{"formula": "diamond cubic Si", "case": "substitutional Zn dopant adjacent to a substitutional Se dopant, charge +1, spin 1/2, about Cs symmetry, nucleus: Si with 4 Si at 2.35 to 2.37 Å, 2.35 Å from the atom with the most spin, mean of 2 alike", "xc": "r2SCAN on HSE06 geometries", "remark": "probably depends on the cell's size; the isotropic part lacks core polarization", "isotropic hyperfine constant a(²⁹Si) [MHz]": -8.00, "anisotropic HF interaction constant b for ²⁹Si (defined by A∥ = a + 2b) [MHz]": -4.40}
{"formula": "4H-SiC", "sg": "P63mc", "case": "Mg on Si's site next to interstitial C, 4H polytype, charge -1, spin 1/2, on the quasi-cubic site of Si, about Cs symmetry, nucleus: Si with 4 C at 1.78 to 1.87 Å, 1.78 Å from the atom with the most spin, mean of 2 alike", "xc": "PBEsol on HSE06 geometries", "remark": "the isotropic part lacks core polarization", "isotropic hyperfine constant a(²⁹Si) [MHz]": -84.5, "anisotropic HF interaction constant b for ²⁹Si (defined by A∥ = a + 2b) [MHz]": -9.99}
{"formula": "zinc blende SiGe", "case": "Mn in an interstitial position, an ordered alloy, charge +2, spin 5/2, about Td symmetry, nucleus: Si with 4 Ge at 2.40 to 2.47 Å and 1 Mn at 2.51 Å, 2.51 Å from the atom with the most spin, mean of 4 alike", "xc": "DD-PBE0 on HSE06 geometries", "remark": "the isotropic part lacks core polarization", "isotropic hyperfine constant a(²⁹Si) [MHz]": 3.58, "anisotropic HF interaction constant b for ²⁹Si (defined by A∥ = a + 2b) [MHz]": 1.05}
{"formula": "α-quartz SiO2", "sg": "#154", "case": "substitutional Sn on the Si site adjacent to substitutional Hf on the Si site, charge +1, spin 1/2, about C1 symmetry, nucleus: Si with 4 O at 1.61 to 1.62 Å, 4.74 Å from the atom with the most spin", "xc": "PBEsol on HSE06 geometries", "remark": "the isotropic part lacks core polarization", "isotropic hyperfine constant a(²⁹Si) [MHz]": 0.77, "anisotropic HF interaction constant b for ²⁹Si (defined by A∥ = a + 2b) [MHz]": -0.08}
{"formula": "hafnon (HfSiO4)", "case": "Si on the Hf site adjacent to substitutional P on the Si site, charge 0, spin 1/2, about C1 symmetry, nucleus: Si with 3 O at 1.75 to 1.78 Å, part of the defect and with the most spin", "xc": "PBEsol on HSE06 geometries", "remark": "the isotropic part lacks core polarization", "isotropic hyperfine constant a(²⁹Si) [MHz]": -2506, "anisotropic HF interaction constant b for ²⁹Si (defined by A∥ = a + 2b) [MHz]": -41.0}
{"formula": "β-Si3N4", "sg": "#176", "case": "substitutional Hg on the Si site, charge -1, spin 1/2, about Cs symmetry, nucleus: Si with 4 N at 1.68 to 1.74 Å, 1.68 Å from the atom with the most spin", "xc": "r2SCAN on HSE06 geometries", "remark": "the isotropic part lacks core polarization", "isotropic hyperfine constant a(²⁹Si) [MHz]": 18.0, "anisotropic HF interaction constant b for ²⁹Si (defined by A∥ = a + 2b) [MHz]": -1.33}